First-principles data

| compound | space group | system | theory | remark | distance from Hf to its nearest atom (in the bulk, charge 0) [Å] | Löwdin charge of Hf (in the bulk, charge 0) [e] | relaxation volume (in the bulk, charge 0) [Å³] |
|---|---|---|---|---|---|---|---|
| Si | Fd-3m | Hf on Si's site at the Lomer edge dislocation, Burgers vector 1/2⟨110⟩, line along ⟨110⟩, glide plane (001), core structure: 5/7 ring, one defect per 15.4 Å of line | r2SCAN | the crystal between the cell's cores is strongly sheared | 2.58 | 0.87 | 14.7 |